Relaxed structures from a DFT study of interstitial H near the interface of SiO2 on the polar faces of GaN

They can include metastable forms and reference structures, such as a clean host or a free molecule. Learned potentials proposed many of the starting structures, and made any amorphous part.

A periodic cell (Ga158H13N150O146Si66, charge -1), relaxed in HSE06:
533
Lattice="11.0371 11.4701 0 -11.9201 11.4701 0 0.483 -0.349 25.1699" pbc="T T T"
N -9.176 8.865 0.447
N 2.304 8.864 0.442
N -3.017 7.222 0.509
N -3.466 18.69 0.522
N -6.883 11.132 0.617
N 4.594 11.131 0.614
N -2.095 4.199 0.704
N 3.225 5.747 0.726
N 0.12 6.495 0.728
N -6.065 8.03 0.694
N 5.409 8.028 0.701
N -2.54 15.669 0.707
N 5.808 16.367 0.743
N 2.783 17.219 0.718
N -0.324 17.964 0.728
N -0.767 9.581 0.828
N 1.45 11.945 0.848
N -5.673 16.364 0.755
N -1.21 21.049 0.836
N -1.165 1.203 0.915
N 1.012 3.483 0.861
N -3.758 10.37 0.853
N 7.72 10.368 0.858
N -10.029 11.945 0.863
N -1.607 12.674 0.909
N -4.723 13.41 0.908
N 6.758 13.411 0.902
N 0.569 14.954 0.852
N -7.807 14.205 0.977
N 3.672 14.206 0.964
Ga -7.404 9.365 1.226
Ga 4.071 9.365 1.228
Ga -3.464 5.45 1.265
Ga 1.882 7.078 1.273
Ga -1.222 7.753 1.262
Ga -4.277 8.564 1.331
Ga 7.197 8.563 1.338
Ga -10.45 10.103 1.329
Ga 1.03 10.104 1.321
Ga -3.907 16.916 1.277
Ga 1.439 18.547 1.27
Ga -1.666 19.221 1.264
Ga -2.5 2.449 1.444
Ga 2.766 4.009 1.447
Ga -0.355 4.755 1.372
Ga 4.999 6.216 1.382
Ga -5.16 11.599 1.401
Ga 6.316 11.6 1.395
Ga -8.199 12.368 1.367
Ga 3.277 12.369 1.358
Ga -2.942 13.916 1.445
Ga 2.324 15.48 1.435
Ga -0.798 16.222 1.371
Ga 4.559 17.689 1.371
Ga 0.564 1.719 1.509
Ga -2.022 10.905 1.498
Ga 9.455 10.904 1.503
Ga 0.122 13.188 1.5
Ga -6.039 14.67 1.538
Ga 5.44 14.673 1.523
N -1.224 7.792 3.247
N -7.384 9.334 3.222
N 4.094 9.331 3.223
N 1.459 18.534 3.246
N -1.669 19.26 3.248
N -0.329 4.738 3.325
N -3.415 5.512 3.252
N -6.486 6.273 3.307
N 4.99 6.268 3.319
N 1.902 7.06 3.252
N 7.192 8.548 3.286
N -4.283 8.553 3.28
N -10.455 10.084 3.286
N 1.024 10.084 3.28
N 6.313 11.605 3.349
N -8.238 12.375 3.342
N 3.24 12.374 3.329
N -0.774 16.207 3.324
N -3.859 16.977 3.262
N 0.586 1.692 3.425
N -2.523 2.453 3.391
N 2.771 3.991 3.377
N -2.057 10.861 3.417
N 9.42 10.86 3.422
N -5.163 11.606 3.356
N 0.144 13.162 3.415
N -2.964 13.92 3.391
N -6.046 14.674 3.449
N 5.433 14.677 3.432
N 2.329 15.464 3.364
Ga 0.123 6.538 3.908
Ga -2.968 7.276 3.939
Ga -6.059 8.066 3.923
Ga 5.415 8.062 3.929
Ga -9.126 8.831 3.933
Ga 2.35 8.83 3.934
Ga 2.78 17.259 3.941
Ga -0.319 18.007 3.903
Ga -3.412 18.741 3.944
Ga -1.187 1.184 4.029
Ga 1.003 3.488 4.004
Ga -2.101 4.257 3.966
Ga -5.158 5.013 3.976
Ga 3.219 5.785 3.955
Ga -0.734 9.558 3.955
Ga -3.834 10.33 3.982
Ga 7.638 10.327 3.976
Ga -6.929 11.093 3.969
Ga 4.546 11.093 3.962
Ga -10.006 11.861 3.971
Ga 1.472 11.862 3.965
Ga -1.627 12.654 4.03
Ga -4.719 13.385 4.025
Ga 6.753 13.386 4.01
Ga -7.83 14.164 4.012
Ga 3.648 14.163 3.995
Ga 0.561 14.957 3.996
Ga -2.544 15.719 3.974
Ga -5.6 16.48 3.992
Ga -1.176 21.024 3.952
N 1.005 3.473 5.931
N -2.1 4.257 5.913
N -5.163 5.015 5.918
N 3.235 5.773 5.897
N 0.134 6.533 5.876
N -2.965 7.288 5.897
N -6.041 8.066 5.889
N 5.432 8.057 5.896
N -9.12 8.842 5.889
N 2.357 8.838 5.89
N -0.727 9.572 5.904
N -3.828 10.336 5.932
N 7.642 10.329 5.926
N -6.923 11.101 5.927
N 4.553 11.098 5.919
N -10.019 11.861 5.92
N 1.46 11.863 5.909
N 6.742 13.395 5.941
N 3.65 14.172 5.935
N 0.563 14.945 5.92
N -2.546 15.715 5.92
N -5.607 16.48 5.935
N 2.798 17.254 5.879
N -0.308 18.008 5.868
N -3.41 18.75 5.903
N -1.166 21.037 5.9
N -1.185 1.174 5.971
N -1.624 12.643 5.967
N -4.727 13.397 5.958
N -7.831 14.175 5.958
Ga -0.324 4.744 6.532
Ga 1.912 7.049 6.506
Ga -1.201 7.804 6.54
Ga 9.42 10.828 6.546
Ga 3.215 12.374 6.549
Ga 8.505 13.934 6.537
Ga 5.426 14.699 6.548
Ga 2.325 15.479 6.53
Ga -0.768 16.216 6.522
Ga 1.471 18.521 6.498
Ga -1.644 19.27 6.536
Ga 0.602 1.682 6.569
Ga 2.759 4.004 6.56
Ga -3.417 5.523 6.593
Ga -6.482 6.287 6.563
Ga 4.992 6.279 6.576
Ga -4.279 8.56 6.573
Ga 7.194 8.552 6.572
Ga -7.357 9.32 6.573
Ga 4.118 9.32 6.572
Ga -10.456 10.09 6.576
Ga 1.023 10.096 6.575
Ga -2.051 10.841 6.573
Ga -5.151 11.609 6.575
Ga 6.32 11.608 6.564
Ga -8.262 12.373 6.557
Ga 0.159 13.152 6.572
Ga -2.958 13.919 6.573
Ga -6.047 14.692 6.568
Ga -3.856 16.98 6.604
N 1.937 7.05 8.43
N 1.493 18.531 8.422
N 0.616 1.674 8.523
N 2.73 4.015 8.497
N -0.327 4.721 8.472
N -6.468 6.288 8.519
N 5.001 6.274 8.536
N -1.206 7.804 8.486
N -4.267 8.566 8.531
N 7.206 8.557 8.534
N -7.34 9.321 8.541
N 4.139 9.319 8.54
N -10.454 10.098 8.549
N 1.029 10.104 8.536
N -2.027 10.835 8.519
N 9.441 10.819 8.491
N -5.143 11.615 8.521
N 6.335 11.614 8.515
N -8.272 12.38 8.501
N 3.215 12.381 8.489
N 0.185 13.155 8.51
N -2.962 13.906 8.504
N 8.491 13.932 8.461
N -6.055 14.697 8.513
N 5.422 14.71 8.489
N 2.313 15.502 8.451
N -0.779 16.21 8.45
N -1.655 19.279 8.483
N -3.434 5.519 8.554
N -3.873 16.973 8.567
Ga 0.167 6.529 9.002
Ga 9.835 12.65 9.011
Ga 3.621 14.209 9.039
Ga -0.276 18.003 8.995
Ga -2.096 4.229 9.127
Ga 2.338 8.808 9.133
Ga -6.92 11.142 9.114
Ga 4.553 11.142 9.112
Ga -1.592 12.649 9.125
Ga 6.732 13.426 9.123
Ga -7.855 14.203 9.061
Ga 0.564 14.964 9.136
Ga -2.525 15.681 9.149
Ga 2.792 17.258 9.149
Ga 1.906 20.275 9.143
Ga 0.986 3.467 9.185
Ga 3.224 5.779 9.177
Ga -2.955 7.296 9.202
Ga -6.001 8.037 9.207
Ga 5.468 8.029 9.204
Ga -0.715 9.555 9.21
Ga 7.68 10.345 9.161
Ga -3.79 10.351 9.18
Ga -10.003 11.869 9.227
Ga 1.474 11.885 9.241
Ga -4.729 13.413 9.153
Ga -5.644 16.456 9.248
Ga 5.833 16.465 9.235
Ga -3.398 18.753 9.199
Ga -1.167 21.019 9.202
N 0.231 6.517 10.867
N 9.8 12.663 10.886
N -7.918 14.235 10.943
N 3.568 14.241 10.917
N -0.217 18.029 10.86
N -1.557 12.651 11.015
N -2.112 4.211 11.062
N 3.238 5.77 11.097
N -9.086 8.822 11.092
N 2.383 8.804 11.074
N -3.738 10.37 11.11
N 7.748 10.371 11.106
N -6.941 11.168 11.072
N 4.552 11.155 11.086
N -4.765 13.416 11.098
N 6.693 13.433 11.069
N 0.526 15.009 11.064
N -2.537 15.653 11.089
N 2.815 17.277 11.061
N 0.908 3.434 11.204
N -2.957 7.28 11.18
N -5.979 8.064 11.226
N 5.489 8.054 11.222
N -0.664 9.477 11.205
N 1.517 11.886 11.241
N 5.786 16.436 11.246
N -3.405 18.736 11.177
N -1.132 20.966 11.229
N -9.985 11.878 11.288
N -5.694 16.426 11.259
Ga -7.325 9.364 11.47
Ga 4.132 9.351 11.454
Ga -0.367 4.848 11.606
Ga -0.777 16.324 11.576
Ga 0.444 1.58 11.687
Ga -1.113 7.617 11.652
Ga -1.938 10.878 11.733
Ga 9.542 10.915 11.664
Ga -5.112 11.621 11.723
Ga 6.361 11.635 11.682
Ga -8.16 12.52 11.723
Ga 3.304 12.525 11.703
Ga -2.936 13.838 11.718
Ga 8.485 13.892 11.655
Ga -6.177 14.58 11.715
Ga 5.281 14.595 11.707
Ga 2.292 15.507 11.729
Ga -1.57 19.075 11.665
Ga 2.73 4.003 11.78
Ga -3.449 5.46 11.763
Ga 1.904 7.013 11.772
Ga -3.879 16.902 11.767
Ga 1.47 18.482 11.76
Ga -4.197 8.637 11.904
Ga 7.274 8.62 11.873
Ga 1.097 10.065 11.889
Ga 0.132 13.216 11.856
Ga 4.478 17.753 11.95
Ga 0.648 21.5 11.912
Ga 4.919 6.271 11.964
O -0.841 6.028 13.064
O -1.282 17.483 13.057
O 10.507 11.795 13.175
O -7.049 13.491 13.194
O 4.425 13.515 13.182
H 2.737 3.93 13.31
H 1.695 6.923 13.286
H 2.328 15.453 13.258
H 1.256 18.374 13.27
O -5.466 11.109 13.396
O -1.4 11.222 13.435
O 6.202 11.318 13.423
O -3.097 13.289 13.436
H 0.222 13.442 13.378
O 8.504 13.464 13.417
O -3.287 5.286 13.551
O 1.498 9.727 13.622
O -3.735 16.762 13.557
O -4.083 8.912 13.71
O 7.398 8.952 13.664
O 0.91 21.14 13.663
O 4.759 6.402 13.791
O 4.295 17.833 13.777
Si -1.874 5.565 14.242
Si 9.375 12.394 14.239
Si -2.304 16.99 14.235
Si -2.31 12.204 14.343
Si 7.063 10.367 14.382
Si -4.586 10.268 14.454
O 8.485 11.126 14.736
Si -6.993 13.836 14.802
Si 4.476 13.876 14.786
Si -9.209 9.431 14.948
Si 2.346 9.467 14.944
O -5.896 15.046 14.894
O 5.587 15.076 14.876
O -1.806 15.631 14.927
O 2.67 19.522 14.931
O -1.345 4.241 14.979
O 3.093 8.033 14.997
O 3.531 10.586 14.968
O -8.134 10.652 14.999
O -3.38 11.191 15.043
Si 3.902 6.646 15.138
Si 3.422 18.1 15.108
O 2.816 5.433 15.328
O -1.886 6.802 15.285
O -8.443 14.327 15.323
O 3.029 14.367 15.305
O 2.297 16.918 15.296
O -2.297 18.211 15.303
O -0.908 1.665 15.46
O -1.444 13.036 15.453
O 0.962 3.475 15.703
O -5.636 10.05 15.687
O 6.092 10.24 15.687
O -6.547 12.584 15.71
O 4.935 12.646 15.718
O 0.487 14.873 15.701
Si -0.606 3.185 15.941
Si 2.48 3.975 15.934
Si -1.086 14.552 15.893
Si 1.983 15.447 15.905
O -4.145 5.798 16.029
Si -6.896 11.018 15.981
Si 4.718 11.056 15.963
O -4.57 17.24 16.046
Si -5.177 15.721 16.181
Si 6.305 15.742 16.165
O 1.45 9.594 16.272
O 0.978 20.926 16.307
Si -3 6.901 16.437
Si -3.419 18.34 16.443
O -6.755 6.707 16.526
O 4.768 6.733 16.552
O 8.152 8.446 16.653
O -3.353 8.468 16.677
O -4.068 14.693 16.724
O 7.437 14.728 16.703
O -1.062 9.853 16.859
O -1.496 21.31 16.897
O -6.33 15.859 17.314
O 5.161 15.858 17.31
O -1.618 14.726 17.441
O -1.158 3.311 17.477
O 2.623 4.055 17.52
Si -2.535 9.612 17.495
Si 0.421 9.587 17.486
Si 8.943 9.587 17.501
O -7.353 10.804 17.515
O 4.237 10.779 17.482
O 2.142 15.561 17.489
Si -0.023 21.018 17.533
O -3.481 10.897 17.728
O 8.026 10.905 17.695
Si 4.788 17.349 17.845
Si 5.245 5.879 17.866
O -2.405 6.417 17.861
O -2.833 17.885 17.879
Si -2.689 3.16 18.045
Si -3.13 14.599 18.047
O 0.487 8.158 18.277
O 0.012 19.615 18.358
O -10.612 10.767 18.524
O 0.836 10.782 18.517
O -4.918 6.378 18.682
O 6.578 6.359 18.706
O -3.394 13.229 18.845
O 8.103 13.239 18.813
Si 2.708 4.827 18.915
O 4.036 5.762 18.93
Si 2.262 16.294 18.899
O 3.586 17.234 18.915
O 9.282 9.132 19.023
O -2.148 9.166 19.013
Si -7.113 11.276 19.039
Si 4.399 11.265 19.013
Si -3.982 11.738 19.023
Si 7.52 11.747 18.999
O -3.156 4.314 19.094
Si -3.384 5.922 19.055
O -3.572 15.769 19.092
Si -3.805 17.374 19.07
O 1.422 5.78 19.152
O -5.571 11.715 19.18
O 5.933 11.731 19.176
O 0.979 17.235 19.195
O -7.986 12.618 19.301
O 3.498 12.591 19.259
Si 0.952 7.275 19.555
Si 0.514 18.724 19.614
O 2.405 15.079 19.935
O 2.811 3.628 19.976
O -7.517 10.031 20.02
O 3.979 10.023 19.993
Si -10.778 11.283 20.058
Si 0.698 11.295 20.053
O 2.236 8.001 20.213
O 1.599 1.346 20.316
O 8.101 11.042 20.345
O 1.173 12.822 20.302
Si -8.855 13.545 20.31
Si 2.646 13.53 20.276
O 1.803 19.457 20.254
O -2.911 6.581 20.446
Si -2.095 10.074 20.358
Si 9.374 10.056 20.355
O -3.388 11.035 20.365
O -0.839 11.08 20.481
O 10.638 11.053 20.455
O -3.337 18.026 20.465
O -0.282 7.106 20.616
O -0.71 18.551 20.682
Si -8.659 9.332 20.944
Si 2.826 9.333 20.916
O -9.875 10.389 21.047
O 1.618 10.399 21.026
Si -1.74 7.334 21.274
Si -2.181 18.79 21.302
O -2.028 8.916 21.467
O -2.476 20.376 21.472
O 3.505 13.638 21.639
O -8.003 13.653 21.677
O 3.221 8.897 22.436
O -6.578 11.522 22.35
O 4.901 11.51 22.351
O -8.258 8.914 22.466
O -1.843 6.747 22.807
Si -7.106 12.956 22.809
Si 4.38 12.952 22.793
O -2.288 18.213 22.835
O -5.758 8.972 23.42
O 5.714 8.968 23.426
O 4.931 4.507 23.504
O -0.42 4.61 23.549
O 1.122 7.654 23.531
O 4.486 15.97 23.499
O 0.675 19.127 23.54
O -1.68 2.241 23.621
O -3.114 4.412 23.64
O 2.335 5.052 23.574
O -5.897 13.73 23.567
O -2.129 13.713 23.622
O 5.589 13.728 23.55
O -3.559 15.885 23.648
O -0.862 16.076 23.552
O 1.893 16.53 23.565
O -4.506 6.577 23.661
O 6.966 6.574 23.672
O 0.678 12.65 23.739
O 1.123 1.186 23.753
O 4.267 6.929 23.824
O -3.162 8.646 23.838
O 8.31 8.643 23.846
Si 2.301 8.697 23.777
Ga -5.877 10.713 23.79
O -1.573 10.659 23.837
Ga 5.602 10.71 23.793
O 9.907 10.657 23.843
O -4.133 11.231 23.821
O 7.347 11.227 23.823
O 3.836 18.398 23.816
Si 1.848 20.173 23.796
Ga 0.771 5.903 23.94
Si -2.952 7.062 23.94
O -9.818 10.208 23.886
O 1.685 10.208 23.867
O 3.251 12.531 23.947
Ga 0.326 17.373 23.939
O -8.223 12.514 23.965
Ga -5.318 15.483 23.973
Ga 6.161 15.483 23.961
Si -3.403 18.529 23.957
Ga -0.622 0.897 24.113
Si -1.682 3.778 24.052
Si 3.782 5.397 24.102
Si -5.74 7.573 24.096
Si 5.731 7.57 24.104
Ga -1.066 12.369 24.107
Si -2.127 15.249 24.055
Si 3.341 16.869 24.094
Si -3.035 10.177 24.257
Si 8.444 10.174 24.262
Si -9.603 11.754 24.278
Si 1.879 11.755 24.262
H 1.505 3.079 25.01
H -0.341 9.351 24.984
H 7.217 13.023 25.048
H 1.06 14.551 25.001
H -0.781 20.821 24.991
H -4.268 13.025 25.055
H -7.244 13.872 25.133
H 4.231 13.87 25.119
